formula, space group, system, theory, result, measured
orthorhombic BaSn3S4, Cmmm, -, PBEsol, incompressibility 57 GPa, -
rhombohedral ordered Mg0.5Zn0.5Se, R3m, -, PBEsol, cell volume per atom 24.2 Å³/atom, -
tetragonal BaScSnF, P4/nmm, -, PBEsol, incompressibility 40 GPa, -
rhombohedral MgBe3SeTe3, R3m, -, PET-MAD-S 1.6+D3(BJ) (machine-learned potential), cell volume per atom 23.2 Å³/atom, -
trigonal SnWMoS6, P3m1, -, r2SCAN+rVV10, theoretical density 5.563 g cm⁻³; average nearest-neighbor distance 2.464 Å; unit cell dimension a 3.398 Å; lattice parameter c 17.63 Å; avg. NN distance at the W site (6 neighbors) 2.443 Å, -
Ga2Al4N3P3, P3m1, -, PBEsol, heat of formation -0.59 eV/atom, -
C49 zirconium disilicide, -, at 10 GPa, mTASK, density of states within about 0.2 eV of the Fermi energy 0.159 states/eV per atom, -
monoclinic Sr5Pt4, C2/m, -, PBEsol, heat of formation -0.67 eV/atom, -
tetragonal ordered Hf0.25Zr0.25Ti0.5CuSi2, I4mm, -, r2SCAN, density of states within about 0.4 eV of the Fermi energy 0.385 states/eV per atom, -
hexagonal Zr3PdNiCuAl3, P-6, -, LDA, density of states within about 0.2 eV of the Fermi energy 0.635 states/eV per atom, -
half-Heusler TiPtGe, -, +2.4% biaxial strain in the (110) plane, PET-OMat-S (machine-learned potential), strain energy 15.29 meV per atom; mean in-plane stress (negative in compression) 5.553 GPa, -
rhombohedral NbS2H, R3m, -, LDA, frequency of the lowest Γ-point optical mode (negative values denote imaginary frequencies) 260.4 cm^-1, -
hexagonal titanium disilicide, P6422, -, MS0, calculated band gap E_g 0.00 eV, "TiSi2 (ε): band gap 0 eV (metallic, no gap)"
monoclinic ordered Sn0.5Ge0.5Si2C2, Cm, at 12 GPa, PBEsol, cell volume per atom 12.2 Å³/atom, -
orthorhombic Ag2MnGaSe4, Aem2, -, PBEsol+DMFT, maximum dynamically screened moment of a d shell in the paramagnetic state 4.291 μB; largest unscreened (instantaneous) d-shell local moment 4.358 μB, -
rhombohedral Ga4B3N7, R3, -, HSE06, calculated minimum direct band gap 5.036 eV, -